Computed values

DFT (r2SCAN) gives cubic C (carbon) (Fd-3m) a Hill shear modulus of 547.9 GPa, a Young's modulus (Voigt–Reuss–Hill average) of 1173 GPa, a C11 of 1113 GPa, a C12 of 127.1 GPa and a C44 of 588.0 GPa. Experiment gives it a shear modulus of 530 GPa (diamond), a Young's modulus of 1141 GPa (diamond), a C11 of 1076 GPa (diamond, 300 K), a C12 of 125.2 GPa (cubic, 298 K) and a C44 of 577.4 GPa (cubic, 298 K). PET-OMAD-S (machine-learned potential) predicts that tetragonal Al4N2AsSb (P-42m) has a Hill shear modulus of 31.08 GPa, a Young's modulus (Voigt–Reuss–Hill average) of 84.57 GPa, a C11 of 168.5 GPa, a C12 of 60.29 GPa, a C13 of 76.16 GPa and a C33 of 146.8 GPa.